Calculated properties

According to M11, neutral copper in an interstitial position in Sn2Si5CGe6 [P1, triclinic] (28-atom supercell) (remark: doubtful) has a net spin magnetisation per cell of 0.500 μ_B and a highest spin moment of any atom of 0.158 μ_B.
At the r²SCAN+rVV10 level, neutral scandium on the copper site in Cu2Sc2Ba3O5S2 [I4/mmm, tetragonal] (28-atom supercell) (remark: doubtful: the moment doesn't fit the electron count, so bands are partly filled on this k-mesh) shows a net spin magnetisation per cell of 0.632 μ_B and a highest spin moment of any atom of 0.328 μ_B.
According to DFT-PBEsol, Co substituting for Li (8-fold site) in Li9NS3 [Pm-3m] (1 in 36) has a net spin magnetisation per cell of 2 μ_B and a highest spin moment of any atom of 1.624 μ_B.
According to DFT (LDA), gallium at the tin position (site 2 of 2) in TaBiSn2O6 [R3, rhombohedral] (1 in every 8 substituted) (remark: doubtful: the moment doesn't fit the electron count, so bands are partly filled on this k-mesh) has a net spin magnetisation per cell of 0.749 μ_B and a highest spin moment of any atom of 0.229 μ_B.
According to DFT-PBEsol, chlorine at the selenium position (next to 3 Cd and 1 Zn) in ZnCd2SeTe2 [P3m1, trigonal] (1 in every 6 substituted) (remark: doubtful) has a net spin magnetisation per cell of 0.232 μ_B and a highest spin moment of any atom of 0.011 μ_B.
According to r²SCAN+D3(BJ), As substituting for C (2-fold site) in K3CuC4N4 [R3c] (1 in 8) has a net spin magnetisation per cell of 1 μ_B and a highest spin moment of any atom of 0.343 μ_B.
According to WC, the neutral zinc vacancy in zinc titanium nitride [I-42d, tetragonal] (40-atom supercell) has a net spin magnetisation per cell of 2 μ_B and a highest spin moment of any atom of 0.174 μ_B.
According to DFT (LDA), iridium at the selenium position (site 2 of 2) in β-selenium(IV) oxide (1 in every 8 substituted) has a net spin magnetisation per cell of 1 μ_B and a highest spin moment of any atom of 0.495 μ_B.